## orthorhombic PbAl₂ZrO₆ [Amm2, No. 38]
DFT-PBEsol results
formation energy: -2.76 eV/atom

## orthorhombic FrCsMnF₅ [Pmmm, No. 47]
r2SCAN+rVV10 results
formation energy: -3.06 eV/atom

## hexagonal Hf₃PdCoPtAl₃ [P-6, No. 174]
DFT-r2SCAN results
formation energy: -0.82 eV/atom

## trigonal In₃AlP₂As₂ [P3m1, No. 156]
DFT-HSE06 results
formation energy: -0.39 eV/atom

## tetragonal SnNi₄S₄ [I-42m, No. 121]
DFT-PBEsol results
formation energy: -0.15 eV/atom

## tetragonal Cd₂Sn₂Se₃Te [P4mm, No. 99]
DFT-PBEsol results
formation energy: -0.39 eV/atom

## trigonal InGaWO₆ [P-31c, No. 163]
SCAN results
remark: doubtful: it includes the strain energy of another functional's geometry
formation energy: -2.07 eV/atom

## Y2ScInN4 [C2/m]
PET-OMat-S+D3(BJ) (machine-learned potential) results
formation energy: -1.44 eV/atom

## monoclinic CdPbHg₄Zn₂Te₈ [Cm, No. 8]
SG4 results
remark: doubtful: it includes the strain energy of another functional's geometry
formation energy: -0.16 eV/atom

## rhombohedral Sr₂RhAl [R3m, No. 160]
DFT-HSE06 results
remark: doubtful: it includes the strain energy of another functional's geometry
formation energy: -0.51 eV/atom

## rhombohedral Ir₃Co₄ [R3m, No. 160]
DFT (LDA) results
remark: doubtful: it includes the strain energy of another functional's geometry
formation energy: 0.11 eV/atom

## Sr2Ti2Bi2OF2 [I4/mmm]
SevenNet-0 (machine-learned potential) results
formation energy: -2.12 eV/atom

## monoclinic Ga₂SnGeSb₂Te₈ [Pm, No. 6]
SevenNet-0 (machine-learned potential) results
remark: doubtful: it includes the strain energy of another functional's geometry
formation energy: -0.20 eV/atom

## rhombohedral BaCaBiBr [R-3m, No. 166]
DFT-PBEsol results
formation energy: -1.49 eV/atom

## hexagonal Ti₃GaN₂ [P6₃/mmc, No. 194]
DFT-HSE06 results
formation energy: -1.47 eV/atom

## rhombohedral InGa₆P₅As₂ [R3m, No. 160]
MACE-MPA-0 (machine-learned potential) results
formation energy: -0.36 eV/atom